crystal & space group & system & theory & result \\
\hline
Y2BNBr2 & Cm & sheet, 2 layers & LDA & density of electronic states g(E) within roughly 0.2 eV on either side of the Fermi level 0.340 states/eV per atom \\
ordered In$_{0.25}$Ga$_{0.75}$As$_{0.75}$Sb$_{0.25}$ & Cm & (010) face, film thickness 8.3 Å & PBEsol & EA 3.99 eV \\
Si$_{2}$CGe & I$\bar{4}$2d & - & HSE06 & theoretical energy band gap 1.11 eV \\
Ti$_{2}$MnCo & Fm$\bar{3}$m & neutral Ti$_{\mathrm{Mn}}$, simulation box of 32 atoms & PBEsol & density of electronic states g(E) within roughly 0.4 eV on either side of the Fermi level 0.684 states/eV per atom \\
Hf3Sb2S3 & P-62m & (10-10) surface, 18.7 Å film & vdW-DF-cx & theoretical energy band gap 0.00 eV \\
ordered Mg$_{0.5}$Zn$_{0.5}$O & P4/mmm & (110) face, film thickness 4.2 Å & PBEsol & ionization potential 4.63 eV \\
ScAlN2 & R-3m & neutral Al-on-Sc antisite, under +2% of biaxial strain in the (0001) plane ({111} on the underlying cubic axes), 32-atom cell & LDA & mean radial shift ⟨Δr⟩ of the defect's first neighbours (negative if inward) -0.066 Å; largest host-atom relaxation distance 0.083 Å \\
HfSnO$_{4}$ & Pnc2 & - & SevenNet-l3i5 (machine-learned potential) & atomic volume 12.4 Å^3/atom \\